Bi_{Zn} in ordered Mg0.5Zn0.5Se (space group P-4m2, tetragonal) (alloy with an ordered atomic arrangement) was studied in HSE06, where its emission width at 300 K (hole capture at charge 0) equals 0.47 eV.
The O_{i}–In_{Si} pair in Si (total spin moment of 1 μB in the 0 charge state and 0 μB in the -1 charge state) was studied in DD-r2SCAN (remark: the pair isn't bound at some charges; one vibration describes it poorly; from an extrapolated curve; such values missed their lab check), where its Huang Rhys factor (charge 0, from the geometry of charge -1) equals 11.